Computed values

ordered Si2.5Ge1.5C [No. 160], neutral missing C atom (site 2 of 2), 30-atom host supercell, chemical potentials taken from the elemental phases
functional: rev-vdW-DF2
remark: doubtful: it includes the strain energy of another functional's geometry
ΔEf: -1.34 eV